r²SCAN+rVV10 predicts that C<sub>9</sub>H<sub>14</sub>Br<sub>2</sub>O<sub>2</sub> in P-1, No. 2 has a shear elastic modulus of 6.9 GPa, an E-modulus of 17.2 GPa, a Poisson's ratio (μ) of 0.25, a D<sub>calc</sub> of 2.01 g/cm³, a bulk modulus B of 11.3 GPa and a universal elastic anisotropy (A<sub>U</sub>) of 0.44.
r²SCAN+U gives NiScF<sub>6</sub> in R-3, No. 148 a shear elastic modulus of 33.9 GPa, an E-modulus of 69.1 GPa, a Poisson's ratio (μ) of 0.02, a D<sub>calc</sub> of 3.48 g/cm³, a bulk modulus B of 18.5 GPa and a universal elastic anisotropy (A<sub>U</sub>) of 4.0.
DFT-r2SCAN predicts that Pd<sub>5</sub>Cu in Cmmm, No. 65 has a shear elastic modulus of 53.2 GPa, an E-modulus of 145 GPa, a Poisson's ratio (μ) of 0.36, a D<sub>calc</sub> of 11.4 g/cm³, a bulk modulus B of 177 GPa and a universal elastic anisotropy (A<sub>U</sub>) of 1.3.
DFT-r2SCAN gives NiCu<sub>2</sub>Zn<sub>3</sub> in P-3m1, No. 164 a shear elastic modulus of 38.0 GPa, an E-modulus of 105 GPa, a Poisson's ratio (μ) of 0.38, a D<sub>calc</sub> of 8.71 g/cm³, a bulk modulus B of 146 GPa and a universal elastic anisotropy (A<sub>U</sub>) of 22.
DFT-r2SCAN predicts that Ba<sub>3</sub>Au<sub>2</sub>Al<sub>2</sub> in Immm, No. 71 has a shear elastic modulus of 9.2 GPa, an E-modulus of 25.5 GPa, a Poisson's ratio (μ) of 0.38, a D<sub>calc</sub> of 6.28 g/cm³, a bulk modulus B of 35.3 GPa and a universal elastic anisotropy (A<sub>U</sub>) of 1.7.
DFT-r2SCAN predicts that V<sub>2</sub>Ir<sub>3</sub>Ga in P4/mmm, No. 123 has a shear elastic modulus of 123 GPa, an E-modulus of 318 GPa, a Poisson's ratio (μ) of 0.30, a D<sub>calc</sub> of 15 g/cm³, a bulk modulus B of 260 GPa and a universal elastic anisotropy (A<sub>U</sub>) of 0.42.
DFT-r2SCAN predicts that SrGa4S7 in Pmn21 has a shear elastic modulus of 13.1 GPa, an E-modulus of 33.0 GPa, a Poisson's ratio (μ) of 0.26, a D<sub>calc</sub> of 3.52 g/cm³, a bulk modulus B of 22.3 GPa and a universal elastic anisotropy (A<sub>U</sub>) of 1.4.
DFT-r2SCAN predicts that Sm<sub>2</sub>Mo<sub>4</sub>O<sub>15</sub> in P-1, No. 2 has a shear elastic modulus of 32.7 GPa, an E-modulus of 83.6 GPa, a Poisson's ratio (μ) of 0.28, a D<sub>calc</sub> of 4.74 g/cm³, a bulk modulus B of 61.4 GPa and a universal elastic anisotropy (A<sub>U</sub>) of 0.21.
DFT-r2SCAN predicts that La<sub>2</sub>Ru<sub>2</sub>Sn<sub>2</sub>C in C2/m, No. 12 has a shear elastic modulus of 41.5 GPa, an E-modulus of 108 GPa, a Poisson's ratio (μ) of 0.30, a D<sub>calc</sub> of 7.80 g/cm³, a bulk modulus B of 86.9 GPa and a universal elastic anisotropy (A<sub>U</sub>) of 0.61.
DFT-r2SCAN gives SrCo2In5 in Immm a shear elastic modulus of 33.9 GPa, an E-modulus of 84.8 GPa, a Poisson's ratio (μ) of 0.25, a D<sub>calc</sub> of 7.12 g/cm³, a bulk modulus B of 56.3 GPa and a universal elastic anisotropy (A<sub>U</sub>) of 0.14.
DFT-r2SCAN predicts that VCr<sub>7</sub> in I4/mmm, No. 139 has a shear elastic modulus of 102 GPa, an E-modulus of 237 GPa, a Poisson's ratio (μ) of 0.16, a D<sub>calc</sub> of 6.65 g/cm³, a bulk modulus B of 117 GPa and a universal elastic anisotropy (A<sub>U</sub>) of 0.27.
r²SCAN+U predicts that CaZnMn3Si5O15 in P-1 has a shear elastic modulus of 53.2 GPa, an E-modulus of 137 GPa, a Poisson's ratio (μ) of 0.29, a D<sub>calc</sub> of 3.70 g/cm³, a bulk modulus B of 109 GPa and a universal elastic anisotropy (A<sub>U</sub>) of 0.30.